Relaxed structures from a DFT study of a Si dangling bond (backed by three O) near the interface of SiO2 on Si0.5Ge0.5(001) strained to Si

They can include metastable forms and reference structures, such as a clean host or a free molecule. Learned potentials proposed many of the starting structures, and made any amorphous part.

A reaction's end (FGe44H7O70Si89), relaxed in r2SCAN:
211
Lattice="10.8886 0 0 0 10.8886 0 0.5626 0.159 30.5215" pbc="T T T"
O 2.903 8.169 0.129
O 8.407 2.695 0.281
Si 4.391 4.14 0.611
Si 1.72 7.104 0.578
Si 3.984 9.321 0.635
Si 1.271 1.25 0.66
Si 7.317 1.561 0.774
Si 7.476 7.351 0.8
Si 9.111 9.098 0.777
Si 9.459 3.815 0.882
Si 2.807 0.016 1.944
Si 2.803 5.396 1.863
Ge 5.716 2.799 2.034
Si 8.302 5.506 2.028
Ge 0.143 8.234 1.951
Ge 5.608 8.222 2.001
Si 8.273 10.826 2.142
Ge 0.107 2.627 2.19
Ge 4.207 1.389 3.342
Ge 4.195 6.748 3.33
Si 1.535 4.085 3.394
Ge 9.719 6.804 3.436
Si 1.5 9.571 3.4
Si 7.006 4.156 3.48
Si 6.875 9.56 3.511
Ge 9.617 1.271 3.576
Si 2.865 8.184 4.736
Si 2.891 2.769 4.786
Ge 5.55 5.426 4.849
Si 8.312 8.2 4.807
Si 8.31 2.765 4.864
Ge 0.171 5.397 4.853
Ge 0.154 10.808 4.924
Ge 5.515 10.908 4.875
Ge 1.55 1.385 6.222
Si 4.189 4.079 6.249
Ge 1.563 6.824 6.215
Ge 6.974 6.825 6.225
Si 4.145 9.512 6.219
Ge 6.951 1.398 6.255
Si 9.659 4.07 6.259
Si 9.618 9.492 6.279
Si 2.863 5.427 7.643
Si 8.297 5.41 7.624
Ge 0.146 8.17 7.649
Ge 5.573 8.215 7.631
Si 2.834 10.855 7.63
Si 8.286 10.869 7.644
Ge 0.157 2.743 7.663
Ge 5.578 2.773 7.67
Ge 4.174 1.355 9.022
Ge 9.645 6.767 9.037
Ge 9.63 1.352 9.066
Si 1.542 4.084 9.054
Si 6.981 4.098 9.065
Ge 4.201 6.811 9.06
Si 1.506 9.531 9.052
Si 6.945 9.549 9.052
Si 2.881 2.746 10.448
Si 8.294 8.171 10.397
Si 8.302 2.756 10.474
Ge 5.598 5.421 10.475
Ge 11.028 5.381 10.457
Si 2.852 8.21 10.453
Ge 11.018 10.844 10.479
Ge 5.548 10.89 10.451
Ge 1.536 6.78 11.845
Si 9.59 9.482 11.819
Ge 1.555 1.359 11.857
Ge 6.91 1.403 11.875
Si 4.216 4.072 11.869
Si 9.658 4.066 11.888
Ge 7.002 6.816 11.872
Si 4.166 9.571 11.86
Ge 10.954 8.115 13.208
Ge 5.58 8.245 13.204
Si 8.213 10.805 13.176
Ge 11.063 2.727 13.269
Si 2.904 5.413 13.256
Si 8.336 5.415 13.289
Si 2.859 10.888 13.323
Ge 5.557 2.793 13.373
Ge 9.597 1.246 14.507
Ge 4.262 6.849 14.626
Si 1.452 9.44 14.554
Si 1.587 4.075 14.655
Si 7.015 4.145 14.744
Si 6.909 9.538 14.674
Ge 4.168 1.394 14.824
Ge 9.639 6.777 14.761
Si 10.93 10.716 15.86
Si 8.367 2.656 15.971
Si 2.795 8.165 15.969
Ge 11.124 5.383 16.096
Ge 5.81 5.705 16.119
Si 8.265 8.234 16.08
Si 3.019 2.993 16.217
Ge 5.611 10.883 16.18
O 1.083 0.883 16.562
Si 10.078 3.602 17.249
Si 7.311 1.158 17.424
Si 4.228 4.597 17.358
Si 1.826 6.576 17.398
Si 3.973 9.596 17.361
Si 9.437 9.748 17.372
Si 0.804 1.993 17.71
O 2.297 2.647 17.71
Ge 6.946 7.173 17.769
O 3.066 5.631 17.913
O 8.409 10.923 17.918
H 3.062 10.545 18.062
O 5.011 3.963 18.639
H 9.661 3.988 18.609
O 6.802 1.993 18.734
O 1.112 7.201 18.723
O 9.995 8.954 18.701
Si 5.344 8.543 18.881
O 11.223 1.182 19.031
Si 6.322 3.395 19.384
O 7.55 4.463 19.409
Si 10.637 7.661 19.449
O 9.596 6.405 19.474
Si 8.013 6.016 19.648
O 5.952 9.835 19.721
O 4.768 7.519 20.039
Si 10.931 1.227 20.616
O 5.857 3.11 20.892
O 11.043 8.129 20.945
O 9.339 1.174 20.975
O 0.678 2.6 21.149
O 7.736 6.302 21.238
Si 5.648 10.407 21.21
O 4.65 0.785 21.259
O 0.707 10.772 21.252
O 3.263 2.965 21.506
Si 4.57 7.674 21.643
Si 4.719 2.334 21.729
O 7.041 10.903 21.836
O 1.603 4.973 21.854
Si 10.932 9.436 21.89
Si 1.784 3.355 22.041
O 3.038 7.289 21.992
O 4.94 9.205 22.049
Si 8.598 0.261 22.103
O 9.352 9.717 22.141
O 5.523 6.682 22.482
Si 7.011 6.091 22.676
Si 2.324 6.077 22.789
O 6.96 4.535 23.144
O 5.205 2.49 23.269
O 0.779 9.161 23.296
O 8.741 0.988 23.531
O 1.511 2.858 23.553
O 3.471 5.259 23.588
O 1.305 6.668 23.889
O 7.727 6.93 23.863
Si 6.185 3.477 24.107
H 1.917 3.311 24.299
Si 0.655 8.035 24.444
O 10.013 7.75 24.787
Si 8.109 1.214 24.993
O 7.195 2.551 24.962
Si 3.912 5.144 25.128
O 5.296 4.324 25.164
Si 8.581 7.187 25.21
O 7.218 10.79 25.404
O 2.689 4.312 25.802
O 4.109 6.607 25.777
O 1.4 8.547 25.767
H 3.504 10.656 25.889
O 9.352 1.459 25.995
O 8.742 5.787 26.023
O 7.912 8.321 26.163
O 5.409 8.903 26.274
Si 6.906 9.56 26.427
O 2.773 10.715 26.51
O 0.808 2.687 26.686
Si 4.567 7.655 26.926
Si 2.071 9.308 27.009
Si 10.195 2.223 27.139
Si 2.087 3.579 27.113
O 9.398 3.597 27.506
Si 9.034 5.183 27.502
O 3.23 8.313 27.577
O 3.268 2.659 27.709
O 5.441 4.136 27.924
O 7.025 10.194 27.912
H 3.113 0.406 28.002
O 5.463 6.825 27.995
O 10.288 6.019 28.137
O 0.97 9.79 28.079
O 1.709 4.721 28.18
O 10.375 1.137 28.333
O 5.483 1.444 28.267
O 7.696 5.404 28.38
Si 4.668 2.823 28.501
Si 6.102 5.458 28.607
Si 6.28 0.231 29.015
F 3.124 0.32 28.953
Si 0.642 5.54 29.072
Si 10.976 10.716 29.09
O 9.837 9.739 29.713
O 1.458 6.756 29.759
O 7.368 0.962 29.947
H 7.731 7.3 29.889
O 5.339 10.135 29.883
O 4.424 3.146 30.073
H 2.319 2.371 30.191
O 10.914 4.543 30.167
O 5.776 5.394 30.2
O 0.861 0.329 30.416

A reaction's end (FGe44H7O70Si89), relaxed in r2SCAN:
211
Lattice="10.8886 0 0 0 10.8886 0 0.5626 0.159 30.5215" pbc="T T T"
O 2.891 8.172 0.124
O 8.385 2.683 0.263
Si 1.289 1.156 0.613
Si 4.397 4.193 0.614
Si 1.705 7.105 0.578
Si 3.973 9.309 0.653
Si 7.304 1.556 0.792
Si 9.458 3.794 0.849
Si 7.503 7.34 0.787
Si 9.106 9.115 0.776
Si 2.803 5.416 1.869
Ge 0.137 8.242 1.95
Ge 5.708 2.817 2.029
Si 8.317 5.49 2.018
Ge 5.636 8.219 1.974
Si 2.804 10.874 1.975
Ge 0.133 2.596 2.119
Si 8.278 10.833 2.158
Ge 4.208 1.394 3.338
Ge 4.201 6.767 3.324
Si 1.535 4.067 3.367
Ge 9.721 6.8 3.43
Si 1.492 9.553 3.422
Si 7.013 4.157 3.476
Si 6.877 9.56 3.511
Ge 9.645 1.279 3.56
Si 2.872 8.18 4.749
Si 2.888 2.768 4.781
Ge 0.175 5.383 4.837
Ge 5.557 5.433 4.84
Si 8.313 8.194 4.804
Si 8.326 2.766 4.853
Ge 0.156 10.81 4.93
Ge 5.514 10.907 4.871
Ge 1.556 1.385 6.226
Ge 6.964 1.394 6.243
Si 4.194 4.081 6.239
Ge 1.568 6.807 6.21
Ge 6.978 6.824 6.228
Si 4.149 9.514 6.225
Si 9.665 4.07 6.258
Si 9.619 9.487 6.277
Si 2.87 5.42 7.644
Si 8.303 5.408 7.625
Ge 0.152 8.163 7.643
Ge 5.577 8.215 7.635
Si 2.839 10.856 7.636
Si 8.29 10.865 7.645
Ge 0.161 2.743 7.665
Ge 5.589 2.772 7.658
Ge 4.185 1.357 9.021
Ge 9.651 6.765 9.038
Ge 9.635 1.348 9.067
Si 1.548 4.08 9.058
Si 6.986 4.095 9.064
Ge 4.206 6.808 9.062
Si 1.511 9.525 9.051
Si 6.951 9.548 9.056
Si 8.3 8.169 10.4
Si 2.889 2.744 10.451
Si 8.307 2.754 10.476
Ge 5.604 5.418 10.477
Ge 11.035 5.38 10.46
Si 2.857 8.207 10.456
Ge 11.024 10.84 10.481
Ge 5.554 10.89 10.454
Si 9.597 9.478 11.824
Ge 1.563 1.356 11.859
Ge 6.916 1.401 11.88
Si 4.223 4.07 11.873
Si 9.665 4.064 11.891
Ge 1.542 6.777 11.851
Ge 7.009 6.814 11.876
Si 4.172 9.569 11.863
Ge 10.959 8.111 13.216
Ge 5.588 8.243 13.21
Si 8.22 10.802 13.18
Ge 11.071 2.724 13.273
Si 2.911 5.41 13.263
Si 8.343 5.413 13.294
Si 2.866 10.886 13.329
Ge 5.564 2.792 13.379
Ge 9.604 1.242 14.51
Ge 4.27 6.846 14.633
Si 1.459 9.437 14.56
Si 1.594 4.073 14.665
Si 6.92 9.535 14.682
Ge 4.176 1.393 14.829
Si 7.024 4.143 14.751
Ge 9.646 6.773 14.772
Si 10.937 10.714 15.867
Si 8.38 2.654 15.976
Si 2.802 8.162 15.975
Ge 11.13 5.377 16.109
Ge 5.819 5.704 16.127
Si 8.274 8.233 16.093
Si 3.025 2.989 16.228
Ge 5.621 10.884 16.185
O 1.088 0.89 16.556
Si 10.086 3.593 17.264
Si 7.32 1.161 17.431
Si 4.235 4.596 17.368
Si 1.83 6.578 17.41
Si 3.981 9.597 17.363
Si 9.448 9.748 17.388
Si 0.814 1.98 17.725
O 2.305 2.639 17.72
Ge 6.953 7.171 17.781
O 3.071 5.63 17.918
O 8.417 10.924 17.923
H 3.066 10.548 18.055
O 5.022 3.969 18.647
H 9.655 3.986 18.617
O 6.815 2.003 18.735
O 1.119 7.207 18.732
O 10.004 8.958 18.717
Si 5.343 8.54 18.887
O 0.354 1.145 19.035
Si 6.33 3.398 19.399
O 7.555 4.471 19.434
O 9.607 6.411 19.485
Si 10.649 7.667 19.473
Si 8.024 6.023 19.668
O 5.958 9.824 19.729
O 4.747 7.513 20.027
Si 10.952 1.193 20.624
O 5.859 3.1 20.899
O 9.36 1.132 20.976
O 11.056 8.129 20.968
O 0.688 2.58 21.135
Si 5.669 10.379 21.23
O 4.686 0.766 21.287
O 7.751 6.327 21.254
O 0.741 10.755 21.276
O 3.271 2.928 21.527
Si 4.555 7.651 21.637
Si 4.734 2.317 21.75
O 1.614 4.95 21.829
O 7.075 10.845 21.848
Si 10.979 9.422 21.944
Si 1.787 3.334 22.038
O 3.027 7.268 21.989
Si 8.624 0.239 22.125
O 4.953 9.171 22.051
O 9.402 9.713 22.212
O 5.502 6.632 22.45
Si 7.004 6.097 22.681
Si 2.312 6.054 22.785
O 6.993 4.537 23.142
O 5.233 2.495 23.282
O 0.845 9.133 23.333
O 8.738 1.017 23.53
O 1.481 2.855 23.548
O 3.459 5.227 23.583
O 1.29 6.625 23.884
O 7.653 6.96 23.887
Si 6.209 3.491 24.111
H 1.947 3.255 24.289
Si 0.669 7.999 24.479
O 9.99 7.739 24.684
Si 8.12 1.233 24.997
O 7.214 2.575 24.984
Si 3.917 5.141 25.118
O 5.32 4.353 25.156
Si 8.577 7.216 25.191
O 7.236 10.812 25.417
O 2.729 4.271 25.816
O 4.083 6.608 25.759
O 1.339 8.391 25.865
F 2.442 10.58 25.918
O 9.361 1.468 26.005
O 8.743 5.813 26.005
O 7.962 8.358 26.176
O 5.447 8.88 26.213
Si 6.91 9.567 26.409
O 0.8 2.686 26.714
Si 4.535 7.697 26.87
Si 2.034 9.428 26.948
Si 2.079 3.581 27.117
Si 10.175 2.246 27.156
O 9.377 3.626 27.496
Si 9.013 5.213 27.483
O 3.234 8.423 27.491
H 3.175 0.752 27.849
O 3.239 2.631 27.757
O 5.396 4.184 27.912
O 0.751 9.794 27.9
O 6.967 10.198 27.915
O 5.405 6.868 27.984
O 10.266 6.035 28.14
O 1.71 4.74 28.166
O 5.451 1.483 28.314
O 7.66 5.44 28.343
O 2.97 10.788 28.261
O 10.324 1.198 28.389
Si 4.654 2.88 28.517
Si 6.069 5.515 28.583
H 3.762 10.466 28.718
Si 6.251 0.245 29.015
Si 10.924 10.707 29.026
Si 0.629 5.551 29.053
O 9.786 9.772 29.721
O 1.443 6.755 29.765
O 5.161 10.206 29.817
H 7.76 7.299 29.875
O 7.322 0.901 30.005
H 2.43 2.202 30.124
O 4.402 3.207 30.082
O 10.907 4.529 30.134
O 5.772 5.436 30.186
O 0.936 0.226 30.319

A reaction's end (FGe44H7O70Si89), relaxed in r2SCAN:
211
Lattice="10.8886 0 0 0 10.8886 0 0.5626 0.159 30.5215" pbc="T T T"
O 2.869 8.154 0.142
O 8.38 2.664 0.252
Si 4.387 4.137 0.619
Si 1.696 7.081 0.593
Si 3.942 9.313 0.634
Si 1.311 1.22 0.704
Si 9.13 9.093 0.745
Si 7.281 1.539 0.756
Si 9.445 3.779 0.845
Si 7.495 7.338 0.761
Si 2.799 5.387 1.868
Ge 5.711 2.791 2.038
Si 8.306 5.488 2.001
Ge 0.134 8.224 1.962
Ge 5.62 8.219 1.95
Si 2.811 10.871 2.004
Si 8.272 10.813 2.112
Ge 0.105 2.623 2.172
Ge 4.201 6.756 3.309
Ge 4.215 1.382 3.36
Si 1.531 4.075 3.394
Ge 9.709 6.785 3.429
Si 1.485 9.546 3.429
Si 7.01 4.151 3.469
Si 6.877 9.548 3.487
Ge 9.615 1.257 3.554
Si 2.871 8.169 4.742
Si 2.886 2.76 4.79
Ge 5.552 5.427 4.834
Si 8.304 8.187 4.796
Si 8.315 2.757 4.851
Ge 0.169 5.389 4.85
Ge 0.14 10.803 4.928
Ge 5.528 10.892 4.872
Ge 1.545 1.377 6.224
Ge 6.96 1.389 6.249
Si 4.19 4.078 6.24
Ge 1.565 6.81 6.215
Ge 6.971 6.819 6.223
Si 4.151 9.504 6.219
Si 9.659 4.06 6.256
Si 9.609 9.48 6.275
Si 2.866 5.418 7.644
Si 8.298 5.403 7.62
Ge 0.147 8.164 7.643
Ge 5.574 8.209 7.634
Si 2.836 10.849 7.628
Si 8.287 10.862 7.646
Ge 0.156 2.738 7.666
Ge 5.582 2.768 7.659
Ge 4.177 1.353 9.017
Ge 9.646 6.762 9.033
Si 1.507 9.525 9.049
Ge 9.631 1.345 9.068
Si 1.543 4.078 9.056
Si 6.981 4.093 9.061
Ge 4.202 6.805 9.062
Si 6.945 9.545 9.055
Si 2.885 2.742 10.448
Si 8.298 8.167 10.396
Si 8.303 2.753 10.474
Ge 5.601 5.416 10.475
Ge 11.03 5.38 10.457
Si 2.852 8.206 10.453
Ge 11.022 10.84 10.48
Ge 5.549 10.889 10.45
Ge 1.537 6.778 11.848
Si 9.593 9.478 11.821
Ge 1.559 1.357 11.857
Ge 6.911 1.402 11.877
Si 4.219 4.069 11.871
Si 9.661 4.065 11.887
Ge 7.005 6.814 11.871
Si 4.167 9.569 11.859
Ge 10.957 8.115 13.214
Ge 5.583 8.244 13.203
Si 8.217 10.805 13.175
Ge 11.069 2.728 13.268
Si 2.908 5.412 13.258
Si 8.34 5.415 13.289
Si 2.863 10.887 13.325
Ge 5.56 2.793 13.378
Ge 9.602 1.248 14.503
Ge 4.268 6.848 14.628
Si 1.458 9.441 14.559
Si 1.591 4.076 14.659
Si 7.019 4.149 14.747
Si 6.91 9.54 14.674
Ge 4.17 1.394 14.828
Ge 9.641 6.776 14.765
Si 10.934 10.721 15.86
Si 8.376 2.659 15.968
Si 2.804 8.167 15.972
Ge 11.128 5.383 16.1
Ge 5.816 5.71 16.127
Si 8.263 8.236 16.08
Si 3.022 2.994 16.224
Ge 5.614 10.885 16.185
O 1.082 0.885 16.571
Si 10.082 3.601 17.253
Si 7.316 1.166 17.422
Si 4.235 4.598 17.366
Si 1.832 6.579 17.399
Si 3.976 9.599 17.371
Si 9.438 9.754 17.366
Si 0.808 1.992 17.724
O 2.3 2.648 17.715
Ge 6.945 7.187 17.777
O 3.07 5.633 17.916
O 8.413 10.93 17.913
H 3.057 10.552 18.054
O 5.02 3.97 18.648
H 9.656 3.991 18.608
O 6.817 2.009 18.729
O 1.12 7.213 18.718
O 9.999 8.961 18.689
Si 5.345 8.556 18.903
O 11.23 1.187 19.048
Si 6.34 3.409 19.388
O 7.561 4.483 19.406
Si 10.642 7.672 19.444
O 9.606 6.413 19.459
Si 8.024 6.034 19.651
O 5.954 9.85 19.736
O 4.777 7.527 20.058
Si 10.96 1.219 20.64
O 5.896 3.123 20.9
O 11.034 8.14 20.937
O 9.374 1.159 21.015
O 0.706 2.596 21.166
O 7.758 6.33 21.24
Si 5.679 10.409 21.239
O 4.704 0.804 21.302
O 0.751 10.763 21.256
O 3.294 2.98 21.464
Si 4.747 2.362 21.738
Si 4.584 7.68 21.666
O 1.622 4.971 21.878
Si 10.985 9.431 21.914
O 7.093 10.856 21.854
Si 1.825 3.353 22.041
O 3.059 7.277 22.017
O 4.95 9.212 22.063
Si 8.637 0.258 22.157
O 9.423 9.733 22.239
O 5.551 6.696 22.501
Si 7.047 6.125 22.689
Si 2.349 6.067 22.821
O 7.01 4.568 23.156
O 5.201 2.568 23.281
O 0.896 9.085 23.26
O 8.724 1.026 23.567
O 1.603 2.839 23.552
O 3.502 5.241 23.606
O 7.765 6.974 23.869
O 1.356 6.636 23.956
Si 6.206 3.529 24.117
H 2.018 3.296 24.291
Si 0.72 8.034 24.464
O 10.069 7.763 24.785
F 0.541 0.371 24.951
Si 8.073 1.232 25.021
O 7.176 2.578 24.982
H 1.453 0.37 25.177
O 5.354 4.405 25.183
Si 3.926 5.144 25.151
Si 8.629 7.229 25.213
O 7.182 10.806 25.411
O 2.753 4.229 25.813
O 4.019 6.6 25.833
O 1.445 8.559 25.797
O 8.763 5.823 26.029
O 9.243 1.471 26.098
O 7.993 8.376 26.175
O 5.472 8.815 26.191
O 2.791 10.734 26.236
Si 6.905 9.555 26.409
O 0.773 2.698 26.658
H 3.126 0.561 26.791
Si 4.567 7.675 26.913
Si 2.148 9.41 26.96
Si 2.049 3.571 27.108
Si 10.173 2.234 27.155
O 9.411 3.627 27.53
Si 9.009 5.2 27.504
O 3.309 8.452 27.583
O 3.158 2.592 27.787
O 5.326 4.149 27.914
O 6.93 10.17 27.918
O 5.428 6.832 28.007
O 1.67 4.758 28.123
O 1.109 9.897 28.096
O 5.38 1.436 28.245
O 10.229 6.048 28.194
O 7.634 5.367 28.338
O 10.409 1.178 28.374
Si 4.595 2.825 28.51
Si 6.048 5.452 28.59
Si 6.18 0.227 28.993
Si 0.612 5.536 29.066
Si 11.03 10.742 29.084
O 9.898 9.743 29.687
O 1.435 6.732 29.778
O 5.12 10.212 29.826
H 7.75 7.272 29.853
O 7.261 0.933 29.956
O 4.416 3.136 30.09
O 10.925 4.486 30.138
H 2.43 2.264 30.202
O 5.761 5.38 30.192
O 0.958 0.294 30.405

A reaction's end (FGe44H7O70Si89), relaxed in HSE06:
211
Lattice="10.8886 0 0 0 10.8886 0 0.5626 0.159 30.5215" pbc="T T T"
O 2.875 8.153 0.16
O 8.377 2.672 0.269
Si 4.405 4.156 0.637
Si 1.703 7.083 0.608
Si 3.946 9.314 0.645
Si 1.335 1.216 0.706
Si 7.284 1.543 0.769
Si 7.519 7.349 0.778
Si 9.155 9.11 0.752
Si 9.451 3.78 0.85
Si 2.811 5.397 1.882
Si 8.319 5.492 2.011
Ge 0.145 8.231 1.977
Ge 5.633 8.222 1.955
Si 2.813 10.862 2.02
Ge 5.72 2.797 2.054
Si 8.281 10.82 2.12
Ge 0.115 2.616 2.169
Ge 4.212 6.764 3.318
Ge 4.218 1.385 3.365
Si 1.54 4.074 3.393
Ge 9.717 6.79 3.438
Si 1.494 9.547 3.447
Si 7.022 4.158 3.479
Si 6.886 9.551 3.49
Ge 9.623 1.262 3.562
Si 2.89 2.763 4.793
Ge 5.558 5.431 4.839
Si 2.881 8.171 4.752
Si 8.309 8.191 4.798
Si 8.323 2.763 4.856
Ge 0.178 5.387 4.851
Ge 0.145 10.806 4.936
Ge 5.534 10.895 4.873
Ge 1.551 1.381 6.228
Ge 6.966 1.392 6.249
Si 4.193 4.081 6.24
Ge 1.573 6.808 6.217
Ge 6.977 6.823 6.227
Si 4.156 9.509 6.223
Si 9.665 4.064 6.258
Si 9.609 9.482 6.277
Si 2.871 5.417 7.646
Si 8.302 5.404 7.619
Ge 0.149 8.164 7.638
Ge 5.577 8.212 7.635
Si 2.84 10.849 7.628
Si 8.289 10.862 7.645
Ge 0.159 2.741 7.667
Ge 5.585 2.77 7.656
Ge 4.181 1.356 9.014
Ge 9.648 6.764 9.03
Si 1.509 9.525 9.043
Ge 9.632 1.347 9.066
Si 1.547 4.079 9.055
Si 6.985 4.093 9.056
Ge 4.202 6.807 9.061
Si 6.948 9.547 9.053
Si 2.885 2.743 10.442
Si 2.848 8.209 10.448
Si 8.297 8.168 10.39
Ge 5.552 10.891 10.447
Si 8.301 2.754 10.469
Ge 5.603 5.415 10.468
Ge 11.032 5.382 10.452
Ge 11.022 10.838 10.473
Ge 1.559 1.354 11.847
Ge 1.536 6.781 11.845
Si 9.591 9.478 11.813
Si 4.16 9.572 11.848
Ge 6.912 1.403 11.876
Si 4.218 4.069 11.861
Si 9.656 4.067 11.875
Ge 7.004 6.815 11.863
Ge 11.063 2.727 13.25
Si 2.908 5.411 13.246
Ge 10.951 8.117 13.21
Ge 5.574 8.243 13.188
Si 8.218 10.799 13.169
Si 8.336 5.413 13.277
Si 2.86 10.885 13.316
Ge 5.553 2.793 13.37
Ge 9.605 1.248 14.493
Si 1.585 4.074 14.636
Ge 4.261 6.848 14.617
Si 1.455 9.446 14.552
Si 7.014 4.149 14.733
Si 6.9 9.537 14.658
Ge 4.163 1.39 14.819
Ge 9.63 6.775 14.755
Si 8.366 2.655 15.946
Si 10.926 10.717 15.855
Si 2.796 8.164 15.96
Ge 11.122 5.376 16.074
Ge 5.811 5.71 16.112
Si 8.235 8.225 16.065
Si 3.007 2.994 16.202
Ge 5.607 10.877 16.172
O 1.062 0.853 16.614
Si 10.071 3.597 17.225
Si 4.222 4.594 17.342
Si 9.414 9.742 17.334
Si 7.309 1.164 17.402
Si 1.822 6.571 17.377
Si 3.969 9.591 17.359
Si 0.797 2 17.724
O 2.285 2.656 17.688
Ge 6.927 7.178 17.775
O 3.062 5.629 17.891
O 8.408 10.929 17.885
H 3.055 10.546 18.041
O 5.01 3.961 18.618
H 9.634 4.004 18.571
O 9.981 8.94 18.645
O 6.807 2.01 18.704
O 1.098 7.198 18.692
Si 5.324 8.549 18.899
O 0.354 1.254 19.086
Si 6.319 3.4 19.368
O 7.54 4.473 19.404
O 9.589 6.401 19.44
Si 10.621 7.66 19.409
Si 8.011 6.019 19.646
O 5.924 9.845 19.729
O 4.76 7.528 20.061
Si 10.954 1.228 20.666
O 5.856 3.111 20.872
O 11.007 8.142 20.896
O 9.369 1.161 21.026
O 7.764 6.311 21.237
Si 5.67 10.4 21.233
O 0.737 10.754 21.248
O 4.692 0.789 21.313
O 0.688 2.582 21.261
O 3.276 2.946 21.526
Si 4.746 2.345 21.747
Si 4.591 7.676 21.668
O 7.088 10.845 21.823
O 1.643 4.983 21.876
Si 10.957 9.418 21.882
O 3.07 7.28 22.038
Si 1.82 3.372 22.076
O 4.955 9.205 22.068
Si 8.623 0.252 22.154
O 9.406 9.727 22.223
O 5.565 6.694 22.491
Si 7.057 6.116 22.688
Si 2.36 6.072 22.834
O 7.011 4.562 23.157
O 0.877 9.044 23.218
O 5.232 2.551 23.275
O 8.68 1.017 23.558
O 1.585 2.948 23.621
O 3.502 5.243 23.623
O 7.779 6.962 23.865
O 1.351 6.627 23.96
Si 6.219 3.518 24.12
H 1.363 10.889 24.168
H 2.042 3.412 24.333
H 0.898 1.427 24.361
Si 0.708 8.024 24.452
O 0.671 0.515 24.582
O 10.067 7.763 24.8
Si 8.081 1.232 25.03
O 7.192 2.581 24.991
O 5.355 4.383 25.179
Si 3.939 5.135 25.165
Si 8.621 7.233 25.22
O 7.192 10.817 25.445
O 1.455 8.615 25.738
O 2.76 4.232 25.825
O 4.058 6.59 25.831
O 8.761 5.836 26.042
O 9.287 1.489 26.062
O 7.971 8.382 26.164
O 5.458 8.825 26.228
Si 6.894 9.565 26.432
F 2.934 10.647 26.39
O 0.77 2.729 26.675
Si 4.564 7.666 26.929
Si 2.152 9.399 26.949
Si 2.055 3.586 27.131
Si 10.175 2.251 27.157
O 9.394 3.634 27.528
Si 9.004 5.209 27.516
O 3.265 8.393 27.573
O 3.15 2.655 27.855
O 5.34 4.16 27.936
O 6.921 10.178 27.938
O 5.421 6.836 28.03
O 1.086 9.921 28.029
O 1.652 4.798 28.107
O 10.217 6.055 28.213
O 5.399 1.466 28.282
O 7.635 5.389 28.347
O 10.392 1.186 28.367
Si 4.6 2.842 28.534
Si 6.052 5.46 28.61
Si 6.174 0.24 29.012
Si 0.606 5.546 29.076
Si 11.046 10.759 29.06
O 9.938 9.757 29.699
O 1.427 6.73 29.806
O 5.119 10.223 29.845
H 7.782 7.272 29.872
O 7.264 0.919 29.985
O 4.439 3.16 30.115
O 10.924 4.487 30.14
O 5.779 5.397 30.212
O 1.014 0.315 30.349
H 2.502 2.282 30.258
